Calculated properties

At the r²SCAN+rVV10 level, a surface O atom (bonded to H and Si; donating an H bond to O; 3.2 Å below the surface's top heavy atom; one of 2 alike) of amorphous SiO2 with 2.1 OSiMe3 and 2.1 OH per nm² (remark: one small patch, and a learned potential made the glass; the surface is metastable, as it has a lower form) shows an oxygen–hydrogen bond length of 0.97 Å, an oxygen–silicon bond length of 1.60 Å and a H···O distance of the donated hydrogen bond of 1.70 Å.